Calculated properties

Ba$_{2}$NiPd$_{3}$P$_{8}$ in P$\bar{4}$m2, tetragonal by HISS+SOC => electronic density of states near the Fermi level (within about 0.4 eV) 0.203 states/eV per atom, enthalpy of mixing ΔH$_{mix}$ from the I4/mmm end members BaPd$_{2}$P$_{4}$ and BaNi$_{2}$P$_{4}$ 9.583 meV atom⁻¹
Sc$_{4}$In$_{2}$O in I4/mmm, tetragonal, neutral point defect Sc$_{In}$, 35-atom supercell by HISS => electronic density of states near the Fermi level (within about 0.4 eV) 0.354 states/eV per atom
In$_{5}$Sn$_{3}$ in P4/mmm, tetragonal, neutral point defect V$_{In}$ (site 1 of 3), 32-atom supercell by PBEsol (remark: doubtful) => electronic density of states near the Fermi level (within about 0.4 eV) 0.470 states/eV per atom
Ti6CuGa2 in P-62m by r²SCAN => length of lattice vector a 7.292 angstrom, lattice parameter c 3.140 angstrom, ρ$_{calc}$ 5.628 g/cm³, mean nearest-neighbor separation 2.622 angstrom, avg. distance from Ga to its 9 NNs 2.726 angstrom
Ba$_{2}$CrNbO$_{6}$ in Fm$\bar{3}$m, cubic, point defect Zn$_{Cr}$, 1 out of 4 by mBEEF (remark: not the ground state) => calculated largest spacing between adjacent energy levels near the Fermi level 1.940 eV, calculated HOMO-LUMO energy gap ΔE$_{HL}$ 0.000 eV
ZnN$_{4}$H$_{8}$Cl$_{2}$ in C2/m, monoclinic, point defect Se$_{Cl}$, 1 out of 6 by HSE06 => length of lattice vector a 9.146 angstrom, cell length b 8.348 angstrom, lattice parameter c 4.148 angstrom, average of the 5 shortest interatomic distances from the doping site 2.631 angstrom, change in average atomic volume 2.501 %
TlGaO2 in Ima2 by PBEsol => m$_{e}$* 0.47 mₑ
Nb$_{3}$N$_{2}$ in R$\bar{3}$c, rhombohedral, neutral point defect V$_{Nb}$, 40-atom supercell by r²SCAN => electronic density of states near the Fermi level (within about 0.4 eV) 0.366 states/eV per atom
Ca$_{3}$Y$_{3}$P$_{3}$Te$_{2}$S in Cm, monoclinic by AM05 => directionally averaged hole effective mass (harmonic mean) 0.354 mₑ
LaCu$_{4}$P$_{3}$ in P4/mmm, tetragonal, point defect C$_{P}$ (4-fold site), 1 out of 12 by r²SCAN => substitution energy E$_{sub}$ 3.26 eV
CaMg2Ir in Cmcm, (010) surface, 10.2 Å film by r²SCAN => work function Φ 2.55 eV
YZrPSe in R3m, rhombohedral, (11$\bar{2}$0) slab, 7.5 Å thick by LDA => calculated bandgap 0.00 eV
HfZrS2Te2, Bi substituting for Te (next to 2 Hf and 1 Zr) in a sheet, 8.33% Bi by r²SCAN => work function Φ 5.15 eV
ordered Mg$_{0.25}$Zn$_{0.75}$O in Pmc2$_{1}$, orthorhombic, point defect N$_{O}$ (site 1 of 4), doped with 12.5% nitrogen by PBEsol+U => net spin magnetic moment per cell 1 Bohr magnetons, largest local magnetic moment (spin contribution) 0.509 Bohr magnetons
CrIrAl2 in Fm-3m by PET-OMat-S (machine-learned potential) => min. optical phonon freq. at Γ (imag. as negative) 176.3 cm⁻¹
ordered Na$_{0.25}$Li$_{0.75}$BC in P$\bar{6}$m2, hexagonal by PBEsol => volume per atom 8.2 Å^3/atom
Zr$_{5}$N$_{5}$O$_{2}$ in C2/m, monoclinic, neutral point defect V$_{O}$, 36-atom supercell by r2SCAN+SOC => electronic density of states near the Fermi level (within about 0.4 eV) 0.154 states/eV per atom
SrTe$_{3}$ in P$\bar{4}$2$_{1}$m, tetragonal, (100) slab, 15.5 Å thick by LDA => calculated E$_{g}$^dir 0.887 eV
Ti$_{2}$NbAl$_{5}$ in I4/mmm, tetragonal, (100) slab, 5.9 Å thick by PBEsol => work function Φ 4.34 eV
Ca$_{2}$Hf$_{2}$Ge$_{2}$O$_{9}$Cl in P1, triclinic, two widely spaced dopants by PBEsol (remark: doubtful: the cells may differ in a second way, such as a distortion that only some of them made, so their differences needn't come from the stated change) => energy change ΔE on forming the pair from isolated defects -1.960 eV
Mn$_{3}$P, (001)-cut slab, t ≈ 9 Å, outermost Mn atoms replaced with V by PBEsol (remark: doubtful) => total magnetic moment per atom 0.48 Bohr magnetons per atom
VSnPtS6 in Cm, sheet, 2 layers by rVV10 => work function Φ 6.05 eV
olivine Mg$_{2}$GeO$_{4}$ by r²SCAN => formation energy -2.60 eV/atom
LaRhGa$_{6}$ in P4/mmm, tetragonal, neutral point defect V$_{Ga}$ (5-fold site), 32-site supercell, all Δμ = 0 relative to the elemental phases by r2SCAN+SOC (remark: doubtful: it includes the strain energy of another functional's geometry) => formation enthalpy 1.14 eV
Ti$_{3}$TaAl$_{4}$ in C2/m, monoclinic, point defect Ga$_{Al}$ (site 1 of 2), 1 out of 16 by r2SCAN+SOC => electronic density of states near the Fermi level (within about 0.4 eV) 0.677 states/eV per atom
PbMn$_{2}$Cl$_{6}$ in P$\bar{3}$1m, trigonal, (11$\bar{2}$0) slab, 9.7 Å thick by HISS => total magnetic moment per atom 1.11 Bohr magnetons per atom
B1 YN, point defect Sr$_{Y}$, 1 out of 27 by HSE06 (remark: doubtful: the run may have ended in a false, metastable or unconverged electronic or spin state) => substitution energy E$_{sub}$ 4.45 eV
chalcopyrite ZnSiAs$_{2}$ in I$\bar{4}$2d, tetragonal, point defect Te$_{As}$, 1 out of 16 by PBEsol => substitution energy E$_{sub}$ 1.20 eV
NaLi$_{2}$Sc$_{6}$Nb$_{3}$N$_{12}$ in Fmm2, orthorhombic by MACE-MPA-0 (machine-learned potential) => transverse sound velocity v$_{t}$ of the polycrystalline aggregate 4.915 km/s, θ$_{D}$ from the mean sound velocity 722.2 K
Ga$_{3}$Al$_{2}$N$_{2}$As$_{3}$ in Cm, monoclinic, neutral point defect As$_{i}$, 40-atom supercell by LDA => net spin magnetic moment per cell 0.930 Bohr magnetons, largest local magnetic moment (spin contribution) 0.379 Bohr magnetons
Cu$_{3}$AsS$_{4}$ in I$\bar{4}$2m, tetragonal by r²SCAN => electronic density of states near the Fermi level (within about 0.4 eV) 0.180 states/eV per atom
RuCo$_{3}$ in P$\bar{6}$m2, hexagonal by r²SCAN (remark: doubtful: it includes the strain energy of another functional's geometry) => formation energy 0.16 eV/atom